Simulation summary

Measurements on Ca2Nb2O7 (P21) find a refractive index of 2.17 (single crystal, greatest principal value). HSE06 hybrid DFT gives calcium pyroniobate (C2/m, no. 12) an electronic permittivity of 3.21, a refractive index of 1.79, a birefringence of 0.088, a reflectance below the gap of 0.080 and an electronic polarisability of 17.8 Å³ per formula unit. r2SCAN and r2SCAN+rVV10 predicts that cesium tetrathioantimonate (Pnma, no. 62) has an electronic permittivity of 3.57, an ionic permittivity of 3.66, a refractive index of 1.89, a birefringence of 0.016, a reflectance below the gap of 0.095 and an electronic polarisability of 31.5 Å³ per formula unit. HSE06 hybrid DFT gives Y2MnGe4O12 (Cmme, no. 67) an electronic permittivity of 3.29, a refractive index of 1.81, a birefringence of 0.012, a reflectance below the gap of 0.084 and an electronic polarisability of 25.4 Å³ per formula unit. r2SCAN meta-GGA gives luzonite Ga3AlAs4 an electronic permittivity of 10.6, an ionic permittivity of 2.00, a refractive index of 3.26, a birefringence of 0.000, a reflectance below the gap of 0.281 and an electronic polarisability of 33.2 Å³ per formula unit. As measured, PbFe2(AsO4)2(OH)2 (carminite, Cccm) has a refractive index of 2.07 (at 589 nm, middle principal value) and a size of the birefringence of 0.01 (single crystal, at 589 nm). r2SCAN+U and HSE06 gives PbFe2(AsO4)2(OH)2 (C2/m, no. 12) an electronic permittivity of 3.94, an ionic permittivity of 14.1, a refractive index of 1.99, a birefringence of 0.098, a reflectance below the gap of 0.109 and an electronic polarisability of 23.4 Å³ per formula unit. r2SCAN meta-GGA gives Ba4InNbO8 (Cmmm, no. 65) an electronic permittivity of 4.20, an ionic permittivity of 21.7, a refractive index of 2.05, a birefringence of 0.025, a reflectance below the gap of 0.119 and an electronic polarisability of 28.6 Å³ per formula unit. r2SCAN meta-GGA gives AgAsSe2 (R-3m, no. 166) (remark: has imaginary modes) an electronic permittivity of 28.2, a refractive index of 5.31, a birefringence of 1.348, a reflectance below the gap of 0.466, an electronic polarisability of 18.4 Å³ per formula unit and a highest polar longitudinal frequency of 212 cm-1. HSE06 hybrid DFT gives Cd2OS (I-42d) an electronic permittivity of 5.23, a refractive index of 2.29, a birefringence of 0.017, a reflectance below the gap of 0.153 and an electronic polarisability of 11.3 Å³ per formula unit. Measurements on MgAl2O4 (Fd-3m) find an electronic permittivity of 2.96 (square of refractive index). Measurements on MgAl2O4 (spinel, Fd-3m) find a refractive index of 1.72 (visible light). HSE06 hybrid DFT predicts that magnesium aluminate (P3m1, no. 156) has an electronic permittivity of 2.88, a refractive index of 1.70, a birefringence of 0.003, a reflectance below the gap of 0.067 and an electronic polarisability of 6.07 Å³ per formula unit. r2SCAN+U and HSE06 predicts that MnFe(PO4)2 (P21/m, no. 11) has an electronic permittivity of 3.59, an ionic permittivity of 6.16, a refractive index of 1.90, a birefringence of 0.124, a reflectance below the gap of 0.096 and an electronic polarisability of 15.1 Å³ per formula unit. HSE06 hybrid DFT gives Ba2Ru3O8 (C2/m, no. 12) an electronic permittivity of 5.39, a refractive index of 2.32, a birefringence of 0.580, a reflectance below the gap of 0.158 and an electronic polarisability of 27.6 Å³ per formula unit. HSE06 hybrid DFT gives Pb2(BO3)F (P63/m, no. 176) an electronic permittivity of 3.78, a refractive index of 1.94, a birefringence of 0.111, a reflectance below the gap of 0.103 and an electronic polarisability of 12.9 Å³ per formula unit. r2SCAN and PBEsol+U gives TlV5S8 (Cm, no. 8) an electronic permittivity of 21.3, an ionic permittivity of 8.60, a refractive index of 4.61, a birefringence of 2.321, a reflectance below the gap of 0.414 and an electronic polarisability of 53.3 Å³ per formula unit. r2SCAN+rVV10 and HSE06 predicts that C8H8Cl2CoN2S2 (C2/c, no. 15) has an electronic permittivity of 3.51, an ionic permittivity of 1.30, a refractive index of 1.87, a birefringence of 0.518, a reflectance below the gap of 0.092 and an electronic polarisability of 30.7 Å³ per formula unit. r2SCAN meta-GGA gives Li3Ba2TaN4 (C2/c, no. 15) an electronic permittivity of 5.35, an ionic permittivity of 12.0, a refractive index of 2.31, a birefringence of 0.040, a reflectance below the gap of 0.157 and an electronic polarisability of 21.8 Å³ per formula unit. r2SCAN meta-GGA predicts that SrCa2N2 (P-3m1, no. 164) has an electronic permittivity of 5.50, an ionic permittivity of 18.5, a refractive index of 2.35, a birefringence of 0.072, a reflectance below the gap of 0.162 and an electronic polarisability of 13.2 Å³ per formula unit.